{"compound": "TiNiCu₄Al₂", "space_group": "Pmmm", "method": "EAM (force field)", "lowest zone-centre optic mode frequency (negative when imaginary) [cm⁻¹]": 96.88}
{"compound": "Ga₂Al₃As₄Sb", "space_group": "Imm2", "method": "PBEsol", "lowest zone-centre optic mode frequency (negative when imaginary) [cm⁻¹]": 48.01}
{"compound": "Nb2MoAl7Co", "space_group": "Cm", "method": "PBEsol", "lowest zone-centre optic mode frequency (negative when imaginary) [cm⁻¹]": 102.6}
{"compound": "CdHg₄S₅", "space_group": "I4̄", "method": "PBEsol", "lowest zone-centre optic mode frequency (negative when imaginary) [cm⁻¹]": 27.70}
{"compound": "TiCuAl₂", "space_group": "P4/mmm", "method": "MACE-MPA-0 (machine-learned potential)", "remark": "doubtful: it relaxed to a cell whose proportions differ from the given one's by over 8%", "lowest zone-centre optic mode frequency (negative when imaginary) [cm⁻¹]": 124.3}
{"compound": "PdPt₆Ni₅", "space_group": "Immm", "method": "PET-OMat-S (machine-learned potential)", "lowest zone-centre optic mode frequency (negative when imaginary) [cm⁻¹]": 72.48}
{"compound": "PrIrSi", "space_group": "P4/nmm", "method": "PET-OMat-S (machine-learned potential)", "lowest zone-centre optic mode frequency (negative when imaginary) [cm⁻¹]": 106.3}
{"compound": "Hf₃V₂C₃N₂", "space_group": "I4/mmm", "method": "SevenNet-0 (machine-learned potential)", "lowest zone-centre optic mode frequency (negative when imaginary) [cm⁻¹]": 69.67}
{"compound": "LiCa₂RuO₆", "space_group": "I4/m", "method": "SevenNet-0 (machine-learned potential)", "lowest zone-centre optic mode frequency (negative when imaginary) [cm⁻¹]": -70.05}
{"compound": "Sr₅Ag", "space_group": "P4/mmm", "method": "HSE06", "lowest zone-centre optic mode frequency (negative when imaginary) [cm⁻¹]": 33.36}
{"compound": "C₁₂H₄F₄Cl₂O₂", "space_group": "P1̄", "system": "at a pressure of 1 GPa", "method": "r²SCAN+D3(BJ)", "lowest zone-centre optic mode frequency (negative when imaginary) [cm⁻¹]": 40.58}
{"compound": "LaZrNi₂Ge₂", "space_group": "P3̄m1", "method": "MACE-MPA-0 (machine-learned potential)", "lowest zone-centre optic mode frequency (negative when imaginary) [cm⁻¹]": 79.36}
{"compound": "La₄Ge₂SSe", "space_group": "Cmmm", "method": "PET-OMAD-S (machine-learned potential)", "lowest zone-centre optic mode frequency (negative when imaginary) [cm⁻¹]": 44.99}
{"compound": "Ca8Pd", "space_group": "Fm-3m", "method": "HISS", "lowest zone-centre optic mode frequency (negative when imaginary) [cm⁻¹]": 64.66}
{"compound": "NaLiNb2Se4", "space_group": "P-3m1", "method": "PET-OMat-S (machine-learned potential)", "lowest zone-centre optic mode frequency (negative when imaginary) [cm⁻¹]": 41.00}
{"compound": "NbV2Ge", "space_group": "Ama2", "method": "PET-MAD-S 1.6 (machine-learned potential)", "lowest zone-centre optic mode frequency (negative when imaginary) [cm⁻¹]": 115.2}
{"compound": "Ti3Cr3C4", "space_group": "P3m1", "method": "PET-OMat-S (machine-learned potential)", "lowest zone-centre optic mode frequency (negative when imaginary) [cm⁻¹]": -66.01}
{"compound": "Ba6Bi3S2", "space_group": "I4/mmm", "method": "MACE-MPA-0 (machine-learned potential)", "lowest zone-centre optic mode frequency (negative when imaginary) [cm⁻¹]": -25.01}
{"compound": "NiSi2", "space_group": "Fm-3m", "system": "+1.5% biaxial strain in the (001) plane, other dimensions held", "method": "r2SCAN", "lowest zone-centre optic mode frequency (negative when imaginary) [cm⁻¹]": 298.0}
{"compound": "InSbS", "space_group": "C2/m", "method": "MACE-MPA-0+D3(BJ) (machine-learned potential)", "lowest zone-centre optic mode frequency (negative when imaginary) [cm⁻¹]": 56.75}
{"compound": "ScPt₂Ga", "space_group": "P4/mmm", "method": "r2SCAN", "lowest zone-centre optic mode frequency (negative when imaginary) [cm⁻¹]": 86.61}
{"compound": "YIr₂P₂", "space_group": "P4/nmm", "method": "SevenNet-l3i5 (machine-learned potential)", "lowest zone-centre optic mode frequency (negative when imaginary) [cm⁻¹]": 63.68}
{"compound": "VFeGaC", "space_group": "P6₃mc", "method": "MACE-MPA-0 (machine-learned potential)", "lowest zone-centre optic mode frequency (negative when imaginary) [cm⁻¹]": 76.04}
{"compound": "ZrCu₄Mg", "space_group": "F4̄3m", "method": "PBEsol", "lowest zone-centre optic mode frequency (negative when imaginary) [cm⁻¹]": 114.9}